Computed values

Calculations on BaGaO₆SrTa (F4̄3m, no. 216) with r²SCAN yield a magnetic moment of 0.0 μB/atom. With HSE, we obtain for Bi₂CdSe₄ (Fd3̄m, no. 227) a calculated band gap of 1.0 eV. With r²SCAN, we obtain for the (102) surface of Ag2AlBSe4 (I-4) a surface energy of 0.4 J/m2. With LDA against the same mixture relaxed again, we obtain for Cr₂La₃N₆ (I4/mmm, no. 139) (compare: mixture) an energy in LDA above the mixture of its competing phases of -8 meV per atom. With band alignment in G0W0 (on r2SCAN's bands), we obtain for the (001) surface of AlTi4Ge2AsO16 (Pmma) (against: water) an ionisation energy by G0W0 of 8.88 eV, an electron affinity by G0W0 of 5.71 eV, a margin for making hydrogen at pH 7 by G0W0 of -1.68 eV, a margin for making oxygen at pH 7 by G0W0 of 3.63 eV and a limiting margin for splitting neutral water by G0W0 of -1.68 eV. Calculations on the (111) face of AuCuSi₂Ti₂ (P4̄m2, no. 115) with the study of adsorption in BEEF-vdW (on RPBE's structures) yield a spread of the adsorption energy of H over BEEF-vdW's ensemble of 0.07 eV. Calculations on Co3Sn7 (Im-3m) with r²SCAN yield a formation energy of 0.1 eV/atom. Calculations on CuPdSc₂ (Fm3̄m, no. 225) with r2SCAN+rVV10 yield a density of 6.24 g/cm³, an energy above competing phases of 5 meV/atom, a cohesive energy of 4.82 eV/atom and a states at Fermi level of 0.67 per eV per atom. With r2SCAN, against HSE06's band edges, we obtain for As replacing Se in Al₂Se₅Zn₂ (P2₁, no. 4) a defect's donor level, below the conduction-band bottom of 2.62 eV, a defect's acceptor level, above the valence-band top of 0.65 eV, a defect's deepest level, from the nearer band edge of 0.65 eV, a peak of the defect's emission of 1.98 eV and a defect's classical barrier to capture of 2.18 eV. With r2SCAN+U, we obtain for MnTiO4 (P4/m) (remark: the magnetic order is undecided) a largest atomic moment of 2.66 μB, a magnetisation of 0.48 T and a lead of parallel spins over the best other order of 0.0 meV per magnetic atom. Calculations on the (103) face of CaCu₂Ga₂ (I4/mmm, no. 139) with r²SCAN yield a work function of 4.0 eV. Calculations on Co3NiGa2 (P4/mmm) with r²SCAN yield a volume of 12 Å³/atom.